Calculated properties

PBE gives Co1 Si3 Zr1 (space group Cmmm) a rigidity modulus of 92 GPa and a Young's modulus of 231 GPa. PBE predicts that sodium carbodiimide (space group C2/m) has a rigidity modulus of 16.8 GPa and a Young's modulus of 44 GPa. r2SCAN predicts that F6 In1 Sc1 (space group R-3) has a rigidity modulus of 23 GPa and a Young's modulus of 43 GPa. r2SCAN predicts that Cd1 Ge1 Li2 (space group P4/nmm) has a rigidity modulus of 24 GPa and a Young's modulus of 62 GPa. PBE predicts that B1 Fe1 Nb1 (space group P-62m) has a rigidity modulus of 162.3 GPa and a Young's modulus of 403 GPa. r²SCAN+rVV10 predicts that K3 Se1 Te2 (space group P-62m) has a rigidity modulus of 8 GPa and a Young's modulus of 22 GPa. r2SCAN gives cadmium metasilicate (space group C2/c) a rigidity modulus of 39 GPa and a Young's modulus of 103 GPa. r²SCAN+rVV10 predicts that CsCaP3O9 (space group Pnma) has a rigidity modulus of 21 GPa and a Young's modulus of 52 GPa. r²SCAN+rVV10 gives Cr2 Mn2 O8 Tl1 (space group Cmcm) a rigidity modulus of 34.2 GPa and a Young's modulus of 87.2 GPa. PBE gives antiperovskite Ca3GeN a rigidity modulus of 36 GPa and a Young's modulus of 89 GPa. r²SCAN+rVV10 gives hexagonal tripotassium antimonide a rigidity modulus of 8 GPa and a Young's modulus of 19 GPa. r²SCAN+rVV10 predicts that Al1 O6 Ti2 Tl1 (space group Cm) has a rigidity modulus of 36 GPa and a Young's modulus of 93.6 GPa. r2SCAN gives Fe2 In1 Ta1 (space group Fm-3m) (spin-paired calculation) a rigidity modulus of 130 GPa and a Young's modulus of 325 GPa. r2SCAN gives Ga1 Hf1 Ni1 (space group P63/mmc) (spin-paired calculation) a rigidity modulus of 63 GPa and a Young's modulus of 166 GPa. r2SCAN predicts that Ce1 P2 Rh2 (space group P4/nmm) has a rigidity modulus of 72 GPa and a Young's modulus of 187 GPa. r²SCAN+rVV10 gives CsAuTe (space group Pmma) a rigidity modulus of 7.4 GPa and a Young's modulus of 19.4 GPa.